1. Ta$_{2}$Ni$_{8}$Cu$_{2}$Zn$_{5}$Al$_{3}$ (R3m, no. 160): r2SCAN formation energy -0.34 eV/atom
2. Ti$_{2}$SnO$_{6}$ (P2$_{1}$/c, no. 14): r2SCAN+rVV10 formation energy -2.89 eV/atom
3. Be$_{23}$Si$_{5}$N$_{22}$ (Pm, no. 6): r2SCAN formation energy -1.25 eV/atom
4. BaW$_{2}$O$_{7}$ (C2/c, no. 15): r2SCAN formation energy -2.64 eV/atom
5. KSrTiRuO$_{6}$ (F$\bar{4}$3m, no. 216): r2SCAN+U formation energy -2.48 eV/atom
6. Bi$_{2}$CuInO$_{6}$ (P1, no. 1): r2SCAN+rVV10 formation energy -1.25 eV/atom
7. AgNbO$_{4}$ (C2, no. 5): r2SCAN formation energy -1.71 eV/atom
8. antifluorite beryllium carbide: r2SCAN+rVV10 formation energy -0.28 eV/atom; vs experiment: formation enthalpy -117.15 kJ/mol (298.15 K)
9. Ni$_{2}$Al$_{2}$O$_{5}$ (Pmma, no. 51): r2SCAN+U+rVV10 formation energy -2.42 eV/atom
10. BaY$_{3}$Si$_{2}$ (C2/m, no. 12): r2SCAN formation energy -0.64 eV/atom
11. cobalt gallium antimonide CoGaSb2 (Pm): r2SCAN+rVV10 formation energy -0.07 eV/atom
12. Ni$_{2}$CuC$_{2}$ (P$\bar{3}$m1, no. 164): r2SCAN formation energy 0.15 eV/atom
13. MoMn$_{4}$C$_{2}$ (Cmcm, no. 63): r2SCAN formation energy 0.01 eV/atom
14. K$_{2}$Cu$_{3}$O$_{4}$ (C2/m, no. 12): r2SCAN+U formation energy -0.98 eV/atom
15. ordered Zr$_{0.5}$Ti$_{0.5}$S$_{3}$ (Pm, no. 6): r2SCAN+rVV10 formation energy -1.28 eV/atom
16. Cr (chromium) (Pm$\bar{3}$n, no. 223): r2SCAN formation energy 0.35 eV/atom